Q: What does r2SCAN meta-GGA give for the CoCu2Al3 (11-20) surface (#156) (4.1-Å-thick slab)?
A: The specific surface energy is 1.51 J/m2.

Task: estimate the PBEsol+DMFT result for the Au_{Pt} defect in L12-ordered CrPt3 (1 of 24 replaced).
Answer: highest long-lived on-site d-electron moment in the paramagnetic (PM) phase 3.620 Bohr magnetons and largest instantaneous d-shell magnetic moment 3.842 Bohr magnetons

Q: What does r2SCAN+D3(BJ)-ATM give for a neutral Sr vacancy in SrCuSi3 (I4mm) (25-atom cell, from the pure elements) (remark: doubtful)?
A: The formation energy is 3.35 eV.

Q: What does MS-PBEl give for Te substituting for Br (6-fold site) in Hg2NBr (P63/mmc) (1 in 8)?
A: The calculated highest occupied to lowest unoccupied eigenvalue gap is 0.000 eV.

Task: estimate the r2SCAN meta-GGA result for As substituting for Ge in Hf3Ta2Ge3 (P63/mcm) (1 in 12).
Answer: a-axis length 7.853 Å, c-axis lattice parameter 5.393 Å, average distance from the impurity site to the 11 nearest atoms 2.863 Å and ΔV_atom/V_atom -0.078 %

Task: estimate the optB88-vdW result for ZnFePO5 (#2).
Answer: maximum local spin moment 3.692 Bohr magnetons

Q: What does HSE06 hybrid DFT give for a (100)-cut slab of BaTiNiAs2 (t ≈ 12 Å, outermost Ti atoms replaced with Hf) (remark: doubtful)?
A: The calculated Eg is 0.56 eV.

Q: What does DFT (PBEsol) give for V7Sn (#139)?
A: The electronic DOS in a window of about ±0.4 eV centered on the Fermi energy is 1.204 states/eV per atom.

Task: estimate the EAM (force field) result for TiNiAl5 (#8) (remark: doubtful: it relaxed to a cell whose proportions differ from the given one's by over 8%).
Answer: average volume per atom 16.2 Å³/atom

Task: estimate the r2SCAN meta-GGA result for Pb2Sn2S3Se (#166).
Answer: a-axis length 4.206 Å and c-axis lattice parameter 41.19 Å

Task: estimate the TM result for monoclinic V6C5 (C2/m).
Answer: electronic DOS in a window of about ±0.4 eV centered on the Fermi energy 0.473 states/eV per atom

Q: What does r2SCAN meta-GGA give for the Ta_{Mo} defect (site 2 of 2) in Mo2AlC (#160) (1 of 14 replaced)?
A: The substitution energy is -0.74 eV.

Task: estimate the DFT (PBEsol) result for Zr2Ta3C5 (#166).
Answer: elastic stiffness c33 539.6 GPa, elastic stiffness c44 241.5 GPa and VRH Poisson's ratio 0.214

Q: What does r2SCAN meta-GGA give for Co3RuCu2Al6 (I4mm) (remark: doubtful)?
A: The alloy formation enthalpy from the P4/mmm parent compounds Ru2CuAl3 and Co2CuAl3 is 7.256 meV/atom.

Q: What does WC give for Ta substituting for Mn in MnAl12 (Im-3) (1 in 4) (remark: doubtful: it includes the strain energy of another functional's geometry)?
A: The substitution energy is 0.50 eV.

Q: What does mBEEF give for a neutral Nb vacancy in Ta3NbC2N2 (P3m1) (32-atom cell)?
A: The electronic DOS in a window of about ±0.4 eV centered on the Fermi energy is 0.468 states/eV per atom.

Q: What does DFT (PBEsol) give for HfTi4C5 (R-3m)?
A: The electronic DOS in a window of about ±0.4 eV centered on the Fermi energy is 0.163 states/eV per atom.

Task: estimate the DFT (PBEsol) result for RhNiSi4 (#166).
Answer: elastic stiffness c33 274.2 GPa, elastic stiffness c44 47.53 GPa, VRH Poisson's ratio 0.367, polycrystalline P-wave velocity 6.585 km/s, vt (polycrystal) 3.021 km/s and Debye temperature from elastic constants 421.0 K

Task: estimate the r2SCAN+rVV10 result for the Rb_{Ba} defect (site 2 of 3) in Ba5Hf4S13 (#139) (1 of 10 replaced).
Answer: substitution energy 3.29 eV

Task: estimate the HSE06 hybrid DFT result for Ba3CaTe3Se (#38).
Answer: hole effective mass mh* harmonically averaged over directions 0.398 mₑ and alloy formation enthalpy from the Cmmm parent compounds Ba3CaSe4 and Ba3CaTe4 22.60 meV/atom

Q: What does AM05 give for the YRhSb (110) surface (#216) (6.9-Å-thick slab)?
A: The electronic DOS in a window of about ±0.2 eV centered on the Fermi energy is 0.844 states/eV per atom.

Task: estimate the DFT (PBEsol) result for the Ag_{Pt} defect in Hf5Co2Pt (#69) (1 of 4 replaced).
Answer: electronic DOS in a window of about ±0.4 eV centered on the Fermi energy 0.993 states/eV per atom

Q: What does r2SCAN meta-GGA give for Cs3CoH6 (#225)?
A: The average volume per atom is 17.8 Å³/atom.

Q: What does DFT (PBEsol) give for the Ti_{V} defect (site 5 of 5) in V5O12 (#1) (20% Ti-doped)?
A: The total spin moment ms of the cell is 0.000 Bohr magnetons and the maximum local spin moment is 0.000 Bohr magnetons.

Q: What does HSE06 hybrid DFT give for a (0001)-cut slab of Fe2Co3 (approx. thickness: 8 Å, orientation: {111} (parent cubic basis)) (remark: doubtful: the cells may be in different spin or electronic states, so their differences needn't come from the stated change)?
A: The electronic DOS in a window of about ±0.2 eV centered on the Fermi energy is 0.173 states/eV per atom and the near-EF spin polarization is 11.63 %.

Q: What does DFT-LDA give for the (100) surface of In3Al2Sb5 (I-4m2) (4.5 Å film) (remark: doubtful: it includes the strain energy of another functional's geometry)?
A: The specific surface energy is 0.50 J/m2.

Q: What does r2SCAN+SOC give for the Ge_{C} defect (site 4 of 6) in Ta4NbV3C8 (#25) (1 of 16 replaced)?
A: The electronic DOS in a window of about ±0.4 eV centered on the Fermi energy is 0.391 states/eV per atom.

Q: What does DFT (PBEsol) give for BaLuAuTe3 (#63) (remark: doubtful)?
A: The ⟨ε∞⟩ is 10.78 and the n∞ (orientational average) is 3.283.

Task: estimate the r2SCAN meta-GGA result for the Co2Al3 (10-11) surface (#166) (4.7-Å-thick slab).
Answer: specific surface energy 1.50 J/m2

Q: What does DFT (PBEsol) give for the Sc4Ru3Ga (10-10) surface (#166) (3.9-Å-thick slab)?
A: The calculated Eg is 0.00 eV.

Q: What does HSE06 hybrid DFT give for Cs2CaCd2O4 (C2/m)?
A: The a-axis length is 13.71 Å, the lattice parameter b is 3.773 Å and the c-axis lattice parameter is 9.592 Å.

Task: estimate the HSE06@PBE result for a sheet of SnGeBi4Te8 (Cm) (1 layer) (remark: doubtful).
Answer: E_vac − E_CBM 4.76 eV